Calculated properties

trigonal Sr2Mg3ZnP4 (P-3m1, trigonal) was studied in LAK, where its ΔEf equals -1.1 eV/atom.
orthorhombic K2VO(SeO4)2 (P2_12_12_1, orthorhombic) was studied in r2SCAN+U+rVV10, where its ΔEf equals -1.6 eV/atom.
Within optB86b-vdW, InAlTe2 (P3m1) is found to have a ΔEf of -0.3 eV/atom.
Within r²SCAN, orthorhombic Ta3N4 (Cmmm, orthorhombic) is found to have a ΔEf of -1.2 eV/atom.
Within r²SCAN, rhombohedral MoCrB4 (R3m, rhombohedral) is found to have a ΔEf of -0.4 eV/atom.
Ni3Pd5 (P4/mmm) was studied in r²SCAN, where its ΔEf equals 0.0 eV/atom.
Sr2YO3 (Immm) was studied in r²SCAN, where its ΔEf equals -2.9 eV/atom.
orthorhombic YNbPd2Se5 (Pmm2, orthorhombic) was studied in r2SCAN+rVV10, where its ΔEf equals -1.0 eV/atom.